Simulation summary

[r2SCAN] Ba2Ir3AgSn4 (space group P-4m2): volume-specific absorption cross-section σ_abs/V of a small sphere in H₂O (400–700 nm) = 27 μm²/μm³, volume-specific absorption cross-section σ_abs/V of a small sphere in H₂O (700–1350 nm) = 6.5 μm²/μm³
[r2SCAN] Pt8Cu3B2 (space group C2/m): volume-specific absorption cross-section σ_abs/V of a small sphere in H₂O (400–700 nm) = 15 μm²/μm³, volume-specific absorption cross-section σ_abs/V of a small sphere in H₂O (700–1350 nm) = 4.5 μm²/μm³
[r2SCAN] CaAgGa (space group C2/m): volume-specific absorption cross-section σ_abs/V of a small sphere in H₂O (400–700 nm) = 22 μm²/μm³, volume-specific absorption cross-section σ_abs/V of a small sphere in H₂O (700–1350 nm) = 5.1 μm²/μm³
[r2SCAN] ReSi (space group P213): volume-specific absorption cross-section σ_abs/V of a small sphere in H₂O (400–700 nm) = 9.9 μm²/μm³, volume-specific absorption cross-section σ_abs/V of a small sphere in H₂O (700–1350 nm) = 7.7 μm²/μm³
[r2SCAN] MgNi2Ge (space group Cmcm): volume-specific absorption cross-section σ_abs/V of a small sphere in H₂O (400–700 nm) = 18 μm²/μm³, volume-specific absorption cross-section σ_abs/V of a small sphere in H₂O (700–1350 nm) = 5.5 μm²/μm³
[r2SCAN] Y2Rh5Ge2Bi (space group P4/mbm): volume-specific absorption cross-section σ_abs/V of a small sphere in H₂O (400–700 nm) = 15 μm²/μm³, volume-specific absorption cross-section σ_abs/V of a small sphere in H₂O (700–1350 nm) = 5.7 μm²/μm³
[r2SCAN] Ca2Rh2Ga3Sn (space group Cm): volume-specific absorption cross-section σ_abs/V of a small sphere in H₂O (400–700 nm) = 24 μm²/μm³, volume-specific absorption cross-section σ_abs/V of a small sphere in H₂O (700–1350 nm) = 5.6 μm²/μm³
[r2SCAN] HfZr2IrAu2In3 (space group Amm2): volume-specific absorption cross-section σ_abs/V of a small sphere in H₂O (400–700 nm) = 14 μm²/μm³, volume-specific absorption cross-section σ_abs/V of a small sphere in H₂O (700–1350 nm) = 5.1 μm²/μm³